DFT results

When Sc$_{2}$GeSe (10$\bar{1}$7) (R$\bar{3}$m, #166) is calculated with r2SCAN+rVV10, the surface energy is 1.1 J/m².